With PW91, we obtain for iodargyrite (AgI) a ΔEf of -0.43 eV/atom. When it is measured, the formation enthalpy is -61.84 kJ/mol (iodargyrite, 298 K).
With r²SCAN, we obtain for NaNGeO (R3m) (remark: doubtful) a ΔEf of -0.28 eV/atom.
Calculations on CsCl-type AuZn with DFT-LDA yield a ΔEf of -0.24 eV/atom. Experiment gives AuZn (Pm-3m) a formation enthalpy of -46.1 kJ/mol, or -0.239 eV/atom (298 K).
Calculations on CdSe (P63/mmc) with GGA-PBEsol yield a ΔEf of -0.44 eV/atom. As measured, CdSe (α, P63mc) has a formation enthalpy of -143.8 kJ/mol (298.15 K, second law evaluation, transpiration vapour pressure).
Calculations on PbZnS₂ (P4̄m2) with GGA-PBEsol yield a ΔEf of -0.47 eV/atom.
Calculations on Li₃La (Pm3̄m) with GGA-PBEsol yield a ΔEf of 0.31 eV/atom.
Calculations on ScInYN₃ (P3m1) with DFT-LDA (remark: doubtful: it includes the strain energy of another functional's geometry) yield a ΔEf of -1.65 eV/atom.
With MACE-MPA-0 (machine-learned potential), we obtain for HfRhCoAl (P4mm) a ΔEf of -0.73 eV/atom.
With optB88-vdW, we obtain for TaWMo (P3m1) a ΔEf of -0.10 eV/atom.
With SevenNet-0 (machine-learned potential), we obtain for AgZn₂ (I4/mcm) a ΔEf of 0.03 eV/atom.
With GGA-PBE, we obtain for Ta₂RuCu (P4mm) (remark: doubtful: it includes the strain energy of another functional's geometry) a ΔEf of -0.10 eV/atom.
With PET-OMat-S (machine-learned potential), we obtain for TiAl₂ (P3̄m1) a ΔEf of -0.16 eV/atom.
Calculations on TiTa₂NbGe₄ (I4̄m2) with PET-OMAD-S (machine-learned potential) yield a ΔEf of -0.20 eV/atom.
With GGA-PBEsol, we obtain for Mo3Ag (Pm-3m) a ΔEf of 0.38 eV/atom.
With MACE-MPA-0 (machine-learned potential), we obtain for CsRbO₆Br₂ (R3m) (remark: doubtful: it relaxed to a cell whose proportions differ from the given one's by over 8%) a ΔEf of -0.85 eV/atom.
Calculations on Sn₃SiO₈ (Immm) with GGA-PBEsol yield a ΔEf of -1.95 eV/atom.